| Formula | Symmetry | Case | Method | Remark | Substitution energy [eV] |
|---|---|---|---|---|---|
| La3Ru2Sn7 | P2/m | As substituting for Sn (site 2 of 4), 1 in 14 | PBEsol | - | -0.4 |
| TiNiSi-type LaPdSn | - | Zr incorporated on the La sublattice (Zr_La), 1 in 8 | PET-MAD-S 1.6 (machine-learned potential) | - | 1.2 |
| corundum-type indium(III) oxide | R3̄c | Li incorporated on the In sublattice (Li_In), 1 in 12 | r2SCAN | doubtful | 4.4 |
| orthorhombic Cd₂HgSe₂Te | Imm2 | Bi incorporated on the Te sublattice (Bi_Te), 1 in 5 | SevenNet-0 (machine-learned potential) | - | 0.8 |
| Fe2TlSnO6 | R3 | As substituting for Sn, 1 in 4 | r2SCAN | - | 2.0 |
| Zr2TiS3Se3 | - | Ta substituting for Zr (next to 3 S and 3 Se) in a sheet, 1 in 6 | PET-OMat-S (machine-learned potential) | - | 1.5 |
| cubic MgHfZn₂ | Fm3̄m | Cd incorporated on the Mg sublattice (Cd_Mg), 1 in 8 | MS0 | doubtful: it includes the strain energy of another functional's geometry | 0.4 |
| tetragonal Nb₆MoCr | I4/mmm | Sb incorporated on the Cr sublattice (Sb_Cr), 1 in 4 | PBEsol | - | -0.3 |
| monoclinic MgGaAlO₄ | C2/m | Ge incorporated on the Ga sublattice (Ge_Ga), 1 in 6 | r2SCAN+D3(BJ)-ATM | doubtful: it includes the strain energy of another functional's geometry | 3.3 |
| orthorhombic CaPd₂Sb | Pnma | Sr incorporated on the Ca sublattice (Sr_Ca), 1 in 8 | PBEsol | - | 0.1 |
| B2PSb | R3m | As substituting for P (site 2 of 2), 1 in 18 | vdW-DF-cx | doubtful: it includes the strain energy of another functional's geometry | 0.4 |
| monoclinic Co₅Al₆ | C2/m | Pt incorporated on the Co sublattice (Pt_Co) (14-fold site), 1 in 15 | SOGGA | - | -0.7 |
| chromium gallium carbide MAX phase | - | Ge incorporated on the C sublattice (Ge_C), 1 in 8 | optPBE-vdW | doubtful: it includes the strain energy of another functional's geometry | 3.8 |
| Sc2Ir3Ga | P-3m1 | Zn substituting for Ga, 1 in 6 | r2SCAN+SOC | doubtful: it includes the strain energy of another functional's geometry | 0.5 |
| monoclinic Co₃Se₄O₁₀Cl₂ | C2/m | Ga incorporated on the Co sublattice (Ga_Co) (site 1 of 2), 1 in 6 | PBEsol | - | -1.8 |
| cubic Ta₂WMo | F4̄3m | Ag incorporated on the Mo sublattice (Ag_Mo), 1 in 8 | r2SCAN | doubtful | 2.3 |